PBEsol ΔSCF on r2SCAN+rVV10 geometries gives a surface Ga atom (bonded to 3 O, and to O of the adsorbate; 1.2 Å below the adsorbate-free surface's top heavy atom) beside intact adsorbed Si(OEt)4 on OH-terminated amorphous InGaZnO₄ (6.9 OH nm⁻²) (adsorbed at an areal density of 0.86/nm²) (remark: its lab check passed, but had no case like this; one small patch, and a learned potential made the glass; the surface is metastable, as it has a lower form; partly dissociated, with a bond stretched by over 18%; a bond of the surface opens) a Ga 2p3/2 BE shift from the substrate signal of 0.51 eV.

r2SCAN ΔSCF on r2SCAN+rVV10 geometries predicts that a surface Ga atom (bonded to 4 O, and to S of the adsorbate; 1.9 Å below the adsorbate-free surface's top heavy atom) beside the adsorbed product of the step OH* + EtSH → SEt* + H2O on hydroxylated β-Ga₂O₃(010) (5.8 terminal OH/nm², 5.8 bridging OH/nm²) (adsorbed at an areal density of 0.73/nm²) (remark: its lab check passed, but had no case like this; the product may have lower forms) has a Ga 2p3/2 BE shift from the substrate signal of 0.02 eV, a Ga 2p3/2 initial-state shift vs. the substrate line of 0.24 eV and a final-state contribution to the Ga 2p3/2 core-level shift relative to the substrate peak of -0.22 eV.

PBEsol ΔSCF on r2SCAN+rVV10 geometries gives a surface Ga atom (bonded to 3 As, and to C of the adsorbate; 0.1 Å below the adsorbate-free surface's top heavy atom) beside reacted ZnEt2 (split into C2H5Zn (on As) and C2H5 (on Ga)) on bare GaAs(110) (coverage 0.74 per nm²) (remark: its lab check passed, but had no case like this; other products may be lower) a Ga 2p3/2 BE shift from the substrate signal of -0.32 eV.

HSE06 ΔSCF on r2SCAN+rVV10 geometries predicts that a Ga atom (in C2H6Ga; bonded to 2 C, and to Si of the surface) of reacted GaMe3 (split into C2H6Ga (on Si) and CH3 (on Si)) on clean Si(100)-p(2×2) surface with asymmetric dimers (adsorbed at an areal density of 0.85/nm²) (remark: not checked against measurements; other products may be lower) has a ΔE_B(Ga 2p3/2) with Ga bonded to 3 C in gas-phase GaMe3 as zero of -1.02 eV.

HSE06 ΔSCF on r2SCAN+rVV10 geometries predicts that a Ga atom (in C2H6GaO; bonded to O and C, and to 2 O of the surface) of the adsorbed product of the step O-GaEt2* + H2O → O-GaEt(OH)* + C2H6 (earlier: GaEt3 binds at O-H and loses Et as C2H6) on hydroxylated (0001) slab of wurtzite ZnO (bridging OH: 5.6 nm⁻²) (adsorbed at an areal density of 0.92/nm²) (remark: not checked against measurements; the slab has an unscreened polarization field; the product may have lower forms) has a core-level Ga 2p3/2 binding-energy shift (relative to Ga bonded to 3 C in gaseous GaEt3) of -2.54 eV.

r2SCAN ΔSCF on r2SCAN+rVV10 geometries gives a Ga atom (in a molecule with no bond to the surface; bonded to 3 C) of intact adsorbed GaEt3 on amorphous SiO2 with 4.1 OH per nm² (coverage 0.69 per nm²) (remark: not checked against measurements; one small patch, and a learned potential made the glass; the surface is metastable, as it has a lower form) a core-level Ga 2p3/2 binding-energy shift (relative to Ga bonded to 3 C in gaseous GaEt3) of -1.44 eV, an initial-state part of the Ga 2p3/2 shift (relative to Ga bonded to 3 C in gaseous GaEt3) of -0.72 eV and a final-state (screening) part of the Ga 2p3/2 shift (relative to Ga bonded to 3 C in gaseous GaEt3) of -0.72 eV.

PBEsol ΔSCF on r2SCAN+rVV10 geometries predicts that a surface Ga atom (bonded to 3 N, and to Cl of the adsorbate; 0.1 Å below the adsorbate-free surface's top heavy atom; one of 3 alike) beside the adsorbed product of the step HfCl4 → HfCl3* + Cl* on bare GaN(10-10) (coverage 1.01 per nm²) (remark: its lab check passed, but had no case like this; the product may have lower forms) has a Ga 2p3/2 BE shift from the substrate signal of 0.36 eV.